Simulation summary

r²SCAN predicts that F4LiLu [I41/a] has a formation energy per atom of -4.04 eV atom⁻¹.
TM predicts that TiMoCo4Ag2 [P-4m2] (remark: doubtful: it includes the strain energy of another functional's geometry) has a formation energy per atom of 0.27 eV atom⁻¹.
SCAN gives O4PtSn [I41md] (remark: doubtful: it includes the strain energy of another functional's geometry) a formation energy per atom of -1.33 eV atom⁻¹.
GGA-PBEsol predicts that MgPd3Y2 [P4/mmm] has a formation energy per atom of -0.80 eV atom⁻¹.
SevenNet-0 (machine-learned potential) gives B2GaLaO6 [R-3] a formation energy per atom of -2.66 eV atom⁻¹.
PET-OMAD-S (machine-learned potential) predicts that Rh2Pd3Pt3 [C222] has a formation energy per atom of 0.01 eV atom⁻¹.
rev-vdW-DF2 gives ordered Ni2CuIn0.5Ga0.5 [I4/mmm] a formation energy per atom of -0.15 eV atom⁻¹.
r²SCAN predicts that Hf2Fe2Zn [Immm] (remark: doubtful: a missing or small moment may come from starting with too little spin, or none) has a formation energy per atom of -0.04 eV atom⁻¹.
GGA-PBEsol gives Ag8AuIn3 [R3m] a formation energy per atom of 0.06 eV atom⁻¹.
PET-MAD-S 1.6 (machine-learned potential) gives BeS3TeZn3 [Ima2] a formation energy per atom of -0.87 eV atom⁻¹.
SevenNet-0 (machine-learned potential) predicts that Sc3Ti3FeBiSb [P-62m] has a formation energy per atom of -0.55 eV atom⁻¹.
PET-MAD-S 1.6 (machine-learned potential) predicts that AgGe2P3 [Cc] has a formation energy per atom of 0.00 eV atom⁻¹.